DFT results

orthorhombic Ga2InBa (space group Pnma, orthorhombic) by r2SCAN -> ρλ along the worst axis 53.8 ×10⁻¹⁶ Ω m²
Eu2PI (space group R-3m) by r²SCAN+rVV10 -> abs(m_spin) on Eu (SOC) 6.76 μ_B, total spin magnetic moment with spin-orbit coupling 13.95 μB per formula unit